First-principles data

Calculations on a sheet of WSSe (P3m1) (2 layers) with PET-MAD-S 1.6+D3(BJ) (machine-learned potential) yield a cleavage energy of 0.48 J/m².